Computed values

otherwise clean GaAs(110), reaction CH3* → CH2* + H* (decomposition of an adsorbed fragment; the group's H moves to a surface Ga atom that is two bonds from its site, and its C atom bonds to a surface As atom that is bonded to its site) at two bonded surface atoms (Ga-CH3 and As-H), 1.35 nm² cell | r2SCAN+rVV10 | length of the new H-Ga bond in the product 1.56 Å | length of the new C-As bond in the product 1.98 Å